First-principles data

crystal & symmetry & functional & remark & result \\
\hline
Cu2 Pd1 Pt1 & R3m, no. 160 & r2SCAN & - & color coordinate L* 83; CIELAB red-green coordinate a* 1; b* (CIELAB color) 3; C*$_{ab}$ 3 \\
Au3 Cs4 & I$\bar{4}$3d, no. 220 & r2SCAN & - & B$_{0}$ 11 GPa \\
SrIr2SnSb & P4/nmm & r2SCAN & - & electron occupation of the 5d subshell per iridium atom 8.3; E$_{F}$-referenced center of mass of the occupied Ir 5d partial DOS -2.76 eV; electron occupation of the 5s subshell per tin atom 1.4; E$_{F}$-referenced center of mass of the occupied Sn 5s partial DOS -7.97 eV; electron occupation of the 5p subshell per tin atom 2.8; E$_{F}$-referenced center of mass of the occupied Sn 5p partial DOS -3.58 eV \\
Ba5 Sn3 & I4/mcm, no. 140 & r2SCAN & metallic, and in good metals electrons carry most of the heat & ratio of bulk modulus to shear modulus 1.55; v$_{l}$ 2.93 km s⁻¹; transverse speed of sound 1.73 km s⁻¹; average elastic wave velocity v$_{m}$ 1.92 km s⁻¹; Debye temperature T$_{D}$ 161 K; minimum lattice thermal conductivity 0.28 W/mK \\
C$_{8}$H$_{7}$IO$_{2}$Ru & P$\bar{1}$, no. 2 & r²SCAN+rVV10 & - & mean Bader basin volume V$_{Bader}$ of Ru 15.9 Å^3; mean Bader basin volume V$_{Bader}$ of H 6.4 Å^3; mean Bader basin volume V$_{Bader}$ of C 10.4 Å^3; mean Bader basin volume V$_{Bader}$ of O 19.8 Å^3; mean Bader basin volume V$_{Bader}$ of I 49.4 Å^3 \\
La5Ag2Sn & I4/mcm & r2SCAN & - & electric field gradient V$_{zz}$ at Ag -5.51 ×10²¹ V/m²; asymmetry parameter η of the Ag EFG tensor 0.49; electric field gradient V$_{zz}$ at Sn -6.96 ×10²¹ V/m²; asymmetry parameter η of the Sn EFG tensor 0.00 \\
Ag3 Pd4 Zn2 & C2/m, no. 12 & r2SCAN & - & real part of the dielectric function at 633 nm -6.5; imaginary part of the dielectric function at 633 nm 14 \\
Ag2 Sb1 Se3 & Cmc2$_{1}$, no. 36 & r²SCAN+rVV10 & - & density of states at the Fermi energy including spin-orbit interaction 0.59 per eV per atom \\
O5 Pb1 Pu1 & C2/c, no. 15 & r2SCAN & - & m*$_{DOS}$ (electrons) 8.4 m_0; N$_{C}$ (300 K) 6.1e+20 cm⁻³; energy distance to the next-lowest conduction band with the same spin orientation 0.00 eV; energy distance to the bottom of the conduction band of opposite spin 0.24 eV; hole effective mass m$_{h}$* 2.7 m_0; valence-band density-of-states effective mass 3.4 m_0 \\
Cu2BeGeTe4 & I-4 & r²SCAN+rVV10 & - & computed band-gap energy 0.2 eV \\
Mn1 Ru4 Ti5 & P4/mmm, no. 123 & r2SCAN & - & first-neighbor distance r(Ti–Mn) 2.62 angstrom; first-neighbor distance r(Ti–Ru) 2.64 angstrom \\
Ag1 Ca2 Sn2 & C2/m, no. 12 & r2SCAN & - & unscreened plasma frequency 3.17 eV; root-mean-square Fermi velocity 5.67 ×10⁵ m/s; figure of merit ρ$_{0λ}$ 28.8 ×10⁻¹⁶ Ω m²; ω$_{p}$,min 2.56 eV; plasma frequency along the direction where it is highest 3.83 eV; ρλ product along the best axis 20.3 ×10⁻¹⁶ Ω m² \\